We ran DFT-PBEsol on a lone Bi adatom at a square-microfaceted A step on Rh(111) and found that its distance to the closest Rh atom at the foot of the step is 2.77 Å, its atoms-in-molecules (Bader) charge at the step foot is 0.48 e and its size of the Hirshfeld local spin moment at the step foot is 0.00 μB.